Simulation summary

formula, symmetry, theory, computed band gap Eg [eV]
orthorhombic LaThI4, "Pmma, no. 51", vdW-DF3-opt2, 0.00
orthorhombic GaIr3Se5, "Pmn21, no. 31", r2SCAN+rVV10, 0.25
pilsenite (Bi4Te3), "R-3m, no. 166", r2SCAN+D4, 0.00
monoclinic Na2Bi2Al3F17, "C2/m, no. 12", DFT-HSE06, 5.30